DFT results

## Fe6Ga2N (P4/mmm)
DFT-r2SCAN results
volume dependence of the magnetic moment, ∂ln m/∂ln V: 0.87
hydrostatic bulk modulus: 161 GPa

## Mg₇Zr (I4/mmm)
DFT-r2SCAN results
volume dependence of the magnetic moment, ∂ln m/∂ln V: 4.11
hydrostatic bulk modulus: 46.3 GPa

## Ca₄IrO₆ (R3̄c)
DFT-r2SCAN results
volume dependence of the magnetic moment, ∂ln m/∂ln V: 0.06
hydrostatic bulk modulus: 119 GPa

## Mn2N (P42/mnm)
DFT-r2SCAN results
volume dependence of the magnetic moment, ∂ln m/∂ln V: 0.73
hydrostatic bulk modulus: 124 GPa

## Ti₃Cu₂Zn₃ (Immm)
DFT-r2SCAN results
volume dependence of the magnetic moment, ∂ln m/∂ln V: 1.39
hydrostatic bulk modulus: 124 GPa

## Sc2HfCo9 (R-3m)
DFT-r2SCAN results
volume dependence of the magnetic moment, ∂ln m/∂ln V: 0.93
hydrostatic bulk modulus: 151 GPa

## CrNi₁₅Zn₄ (P4/mmm)
DFT-r2SCAN results
volume dependence of the magnetic moment, ∂ln m/∂ln V: 1.41
hydrostatic bulk modulus: 193 GPa

## Sm₆Co₂In (Immm)
DFT-r2SCAN results
remark: 4f moments left out
volume dependence of the magnetic moment, ∂ln m/∂ln V: 4.24
hydrostatic bulk modulus: 47.6 GPa